1. Ge, substitutional carbon paired with substitutional bismuth, at the measured lattice, charge 0, spin 1/2, about C3v symmetry, nucleus: Ge with 4 Ge at 2.44 to 2.46 Å, 3.65 Å from the atom with the most spin, mean of 3 alike: DD-PBE0 on HSE06 geometries (remark: the isotropic part lacks core polarization) isotropic ⁷³Ge hyperfine coupling a -8.67 MHz, axial ⁷³Ge hyperfine coupling b (A∥ = a + 2b) -0.43 MHz